BuOH adsorbed on bare TiN(100), coverage 0.86 per nm², intact
functional: vdW-DF2
shortest bond from adsorbate O to surface Ti: 2.35 Å